First-principles data

single Nb atom adsorbed at an A-type, square-microfaceted step of Ir(111) by transition-state theory on r2SCAN+rVV10 (remark: this method missed its lab check on barriers; the prefactor is assumed, and may be tenfold off) -> per-path rate constant for interlayer exchange down the step at 25 °C 38 s⁻¹, per-path rate constant for interlayer exchange down the step at 100 °C 5900 s⁻¹, per-path rate constant for interlayer exchange down the step at 250 °C 1.9e+06 s⁻¹, per-path rate constant for interlayer exchange down the step at 400 °C 4.6e+07 s⁻¹
Ru monomer at a close-packed step on Ag(100) by transition-state theory on r2SCAN+rVV10 (remark: this method missed its lab check on barriers; the adatom is metastable, as it's lower once it enters or rearranges the surface; the prefactor is assumed, and may be tenfold off) -> per-path rate constant for interlayer exchange down the step at 25 °C 1.6e+07 s⁻¹, per-path rate constant for interlayer exchange down the step at 100 °C 1.9e+08 s⁻¹, per-path rate constant for interlayer exchange down the step at 250 °C 3.2e+09 s⁻¹, per-path rate constant for interlayer exchange down the step at 400 °C 1.6e+10 s⁻¹
a single Ti adatom at an A step (with a square microfacet) of Re(0001) by transition-state theory on r2SCAN+rVV10 (remark: this method missed its lab check on barriers; the prefactor is assumed, and may be tenfold off) -> per-path rate constant for interlayer exchange down the step at 25 °C 0.014 s⁻¹, per-path rate constant for interlayer exchange down the step at 100 °C 10 s⁻¹, per-path rate constant for interlayer exchange down the step at 250 °C 18000 s⁻¹, per-path rate constant for interlayer exchange down the step at 400 °C 1.1e+06 s⁻¹